At the DFT (PBEsol) level, interstitial H segregated to the (112)[1-10] STGB of C11b-structured WSi2 (one impurity atom per 0.82 nm²) (remark: not checked against measurements) shows a ground-state-site segregation energy from an interstitial site in bulk WSi2 (negative if energetically favourable) of -1.10 eV.